| compound | space group | method | remark | mixing energy relative to ScPtPdIn and ZrPtPdIn in the F-43m structure [meV atom⁻¹] |
|---|---|---|---|---|
| orthorhombic In$_3$Pd$_3$Pt$_3$Sc$_2$Zr | Imm2 | LAK | doubtful: it includes the strain energy of another functional's geometry | -0.455 |